Task: estimate the r2SCAN+rVV10 result for C₁₈H₁₄N₂O₃ [P-1, #2].
Answer: electron density-of-states effective mass 9.1 mₑ, effective DOS Nc (T = 300 K) 6.9e+20 per cm³, splitting between the lowest and second-lowest conduction bands 0.01 eV, hole effective mass 12 mₑ, valence band DOS mass 12 mₑ and effective density of states for holes at room temperature 1e+21 per cm³

Q: What does r²SCAN give for GaPdIrHf [F-43m, #216]?
A: The hafnium 5d density of states at the Fermi energy per eV per hafnium atom is 0.47, the iridium 5d density of states at the Fermi energy per eV per iridium atom is 0.53, the palladium 4d density of states at the Fermi energy per eV per palladium atom is 0.34, the gallium 4s density of states at the Fermi energy per eV per gallium atom is 0.049 and the gallium 4p density of states at the Fermi energy per eV per gallium atom is 0.41.

Task: estimate the r²SCAN result for FeLa₂Si₂ [C2/m, #12].
Answer: volume scaling exponent of the magnetic moment 0.78 and bulk modulus (K) 62.2 GPa

Task: estimate the r2SCAN+rVV10 result for KHIBr [Pm].
Answer: Vzz(Br) 49.2 ×10²¹ V/m², (Vxx − Vyy)/Vzz at the Br site 0.06, modulus of the bromine nuclear quadrupole coupling e²Qq/h 367 MHz and highest nuclear quadrupole resonance frequency of bromine 184 MHz

Task: estimate the r²SCAN result for Ga₂LaCa [P4/mmm, #123].
Answer: resistivity × MFP, worst axis 16.4 ×10⁻¹⁶ Ω m²

Q: What does r2SCAN+rVV10 give for Cd₂TeSe [R3m, #160]?
A: The C11 is 70.4 GPa, the C12 is 37.5 GPa, the C13 is 33.8 GPa, the C33 is 74.9 GPa, the C44 is 11.8 GPa and the C14 is -5.9 GPa.

Q: What does r2SCAN+rVV10 give for Ag₂SeBr₅ [Cmcm, #63]?
A: The volume-specific absorption cross-section σ_abs/V of a small sphere in H₂O (400–700 nm) is 13 μm²/μm³ and the volume-specific absorption cross-section σ_abs/V of a small sphere in H₂O (700–1350 nm) is 14 μm²/μm³.

Task: estimate the r2SCAN+U result for Ba2FeV2O9 [P21/m].
Answer: magnetic transition temperature from mean-field theory (MFT) 90 K, Weiss temperature 90 K and magnon energy bandwidth 22 meV

Task: estimate the r2SCAN+rVV10 result for KRb₅Te₃ [C2/c, #15].
Answer: Bader partial charge averaged over Rb sites 0.76 e, Bader partial charge averaged over K sites 0.79 e and Bader partial charge averaged over Te sites -1.52 e

Q: What does r2SCAN+U shifted to the HSE06 gap give for NiLiRb₂F₆ [I4/mmm, #139]?
A: The direct-transition absorption onset at α = 1 × 10⁴ cm⁻¹ is 3.29 eV, the calculated absorption onset energy minus bandgap is 0.23 eV, the direct-transition absorption onset at α = 10 × 10⁴ cm⁻¹ is 3.35 eV, the α_direct at λ = 589 nm is 0.00 per μm and the ideal solar cell efficiency η (thickness L = 0.5 μm, direct absorption) is 1.6 %.

Task: estimate the r²SCAN result for RuCo₂La [R-3m, #166].
Answer: Bader partial charge averaged over La sites 1.49 e, Bader partial charge averaged over Co sites -0.33 e and Bader partial charge averaged over Ru sites -0.82 e

Task: estimate the r2SCAN+rVV10 result for Ti₃PtS₈ [R-3m, #166].
Answer: Bader partial charge averaged over Pt sites 0.50 e, Bader partial charge averaged over Ti sites 1.87 e and Bader partial charge averaged over S sites -0.76 e

Q: What does r²SCAN give for InZnBa₂ [P4/mmm, #123]?
A: The Bader volume averaged over Ba sites is 31.6 Å^3, the Bader volume averaged over Zn sites is 38.1 Å^3 and the Bader volume averaged over In sites is 46.0 Å^3.

Task: estimate the r2SCAN+rVV10 result for NH₄SbCl₆ [C2/c, #15].
Answer: heat of formation -0.9 eV per atom

Q: What does r²SCAN give for PdRhCa₂ [P4/mmm, #123]?
A: The R(450 nm) is 53 %, the R(550 nm) is 61 %, the R(633 nm) is 66 % and the R(650 nm) is 66 %.

Task: estimate the r2SCAN+U result for PdFeBi₂O₆ [P2₁/c, #14].
Answer: energy above the convex hull 84 meV/atom, density ρ 9.01 g/cm3 and E_form (SOC) -1.104 eV per atom

Q: What does r2SCAN+rVV10 give for C₁₀H₁₂O₃ [P2₁, #4]?
A: The heat of formation is -0.3 eV per atom.

Q: What does r2SCAN+rVV10 give for Tm₂Te₅O₁₃ [P-1, #2]?
A: The number of 5d electrons per thulium atom in filled states is 1.2, the mean energy of the filled thulium 5d states measured from the valence band edge is -3.43 eV, the number of 5s electrons per tellurium atom in filled states is 1.4, the mean energy of the filled tellurium 5s states measured from the valence band edge is -8.06 eV, the number of 5p electrons per tellurium atom in filled states is 1.9 and the mean energy of the filled tellurium 5p states measured from the valence band edge is -4.31 eV.

Q: What does r²SCAN give for AuAg₄Y₅ [P4/mmm, #123]?
A: The Bader volume averaged over Y sites is 16.9 Å^3, the Bader volume averaged over Ag sites is 30.2 Å^3 and the Bader volume averaged over Au sites is 31.4 Å^3.

Q: What does r²SCAN give for In₅Pd₄Ba₂ [Fmmm, #69]?
A: The R(450 nm) is 43 %, the R(550 nm) is 54 %, the R(633 nm) is 68 % and the R(650 nm) is 69 %.

Q: What does r²SCAN give for C₆H₁₆FeN₂O₆P₂ [P-1, #2]?
A: The r2SCAN gap without SOC is 2.43 eV.

Q: What does r2SCAN+U shifted to the HSE06 gap give for Nd2Mo2O7 [I41/a] (remark: 4f levels left out)?
A: The calculated absorption onset energy minus bandgap is 0.50 eV, the direct-transition absorption onset at α = 10 × 10⁴ cm⁻¹ is 1.98 eV, the α_direct at λ = 589 nm is 12 per μm and the ideal solar cell efficiency η (thickness L = 0.5 μm, direct absorption) is 17.7 %.

Q: What does r²SCAN give for Cu₂Y₂GeSi [P-6m2, #187]?
A: The Bader volume averaged over Y sites is 15.4 Å^3, the Bader volume averaged over Cu sites is 17.2 Å^3, the Bader volume averaged over Ge sites is 24.3 Å^3 and the Bader volume averaged over Si sites is 23.8 Å^3.

Task: estimate the r2SCAN+rVV10 result for NH₄La(C₂O₄)(SO₄)·H₂O [P2₁/c, #14].
Answer: Vzz(N) -0.86 ×10²¹ V/m², (Vxx − Vyy)/Vzz at the N site 0.55, modulus of the nitrogen nuclear quadrupole coupling e²Qq/h 0.425 MHz, highest nuclear quadrupole resonance frequency of nitrogen 0.377 MHz, Vzz(La) -6.55 ×10²¹ V/m² and (Vxx − Vyy)/Vzz at the La site 0.21